Computed values

[r²SCAN] Ta₂NbMn₃ in P4/mmm, tetragonal: formation energy per atom = -0.1 eV/atom
[r²SCAN] Sr₂Pt₃Zn₄Al in P4̄m2, tetragonal: average Sr Bader charge = 1.40 e, average Pt Bader charge = -1.37 e, average Zn Bader charge = 0.08 e, average Al Bader charge = 0.97 e
[r²SCAN] CaCrFeC₂ in I4̄m2, tetragonal: formation energy per atom = 0.0 eV/atom
[r²SCAN] Ni₅CuGa₆ in Cmmm, orthorhombic: density of states at the Fermi level = 0.34 per eV per atom
[r²SCAN] Zr5Sn3Te in P63/mcm: abs. cross section per particle volume (small sphere in water, 400–700 nm) = 13 μm²/μm³, abs. cross section per particle volume (small sphere in water, 700–1350 nm) = 5.5 μm²/μm³
[HSE] K3ReO2(CN)4 in P-1: calculated minimum vertical gap between the valence and conduction bands = 3.93 eV, calculated SOC-corrected band gap = 3.88 eV, calculated spin-orbit-corrected direct band-gap energy = 3.88 eV
[r²SCAN] MgTi4S8 in R-3m: bulk modulus K = 52 GPa
[r²SCAN] Ba₂CaF₈ in C2/m, monoclinic: Ba 5d PDOS at E_F (states/eV/Ba atom) = 0.004, Ca 3d PDOS at E_F (states/eV/Ca atom) = 0.003, F 2p PDOS at E_F (states/eV/F atom) = 0.16